vapor-phase ligand metathesis of HfI4 with Al(C2H5)3 giving Hf(C2H5)I3 and Al(C2H5)2I by ωB97X-D3(BJ) → Hf-C distance (new bond in the first product) 2.15 Å, Hf-C Mayer bond order (new bond in the first product) 1.07, Hirshfeld charge on the Hf in the first product 0.46 e, Al-I distance (new bond in the second product) 2.47 Å, Al-I Mayer bond order (new bond in the second product) 1.15, Hirshfeld charge on the Al in the second product 0.51 e